Calculated properties

compound; case; method; remark; result
the reaction cyclo[C(CH2CH3)CH2CHCHCHCH]* → PhEt* + H* on Ru(10-11); PhEt: ethylbenzene; rev-vdW-DF2; -; "length of the breaking C-H bond in the transition state 1.42 Å; magnitude of the imaginary vibrational wavenumber at the saddle point, slab kept rigid 710 cm^-1; Bader charge on the adsorbate in the transition state (net) -0.50 e; ZPE correction to the forward barrier -0.10 eV"
reaction (MeCp)* + O* → cyclo[C(CH2)CHCHCHCH]* + OH* on Rh(111); -; rev-vdW-DF2; the barrier may be too low, as DFT didn't follow the whole path; "length of the breaking C-H bond in the transition state 1.48 Å; H-O bond length in the transition state (forming bond) 1.12 Å; magnitude of the imaginary vibrational wavenumber at the saddle point, slab kept rigid 719 cm^-1; Bader charge on the adsorbate in the transition state (net) -0.71 e; ZPE correction to the forward barrier -0.14 eV"
formation of cyclo[CH₂CH₂CH₂CHCHCH]* and H* from cyclo[CH₂CH₂CH₂CH₂CHCH]* on the Cu(111) facet; -; rev-vdW-DF2; -; "length of the breaking C-H bond in the transition state 1.69 Å; magnitude of the imaginary vibrational wavenumber at the saddle point, slab kept rigid 920 cm^-1; Bader charge on the adsorbate in the transition state (net) -0.22 e; ZPE correction to the forward barrier -0.20 eV"
elementary step cyclo[C(CH)CHCHCHCHCH]* + O* -> cyclo[C(C)CHCHCHCHCH]* + OH* on the Mo(110) surface; -; rev-vdW-DF2; -; "length of the breaking C-H bond in the transition state 1.56 Å; H-O bond length in the transition state (forming bond) 1.23 Å; magnitude of the imaginary vibrational wavenumber at the saddle point, slab kept rigid 1444 cm^-1; Bader charge on the adsorbate in the transition state (net) -2.52 e; ZPE correction to the forward barrier -0.12 eV"
CH₃CHCH₂* → CH₃CHCH* + H* on Ir(111); -; rev-vdW-DF2; -; "length of the breaking C-H bond in the transition state 1.49 Å; magnitude of the imaginary vibrational wavenumber at the saddle point, slab kept rigid 684 cm^-1; Bader charge on the adsorbate in the transition state (net) -0.13 e; ZPE correction to the forward barrier -0.14 eV"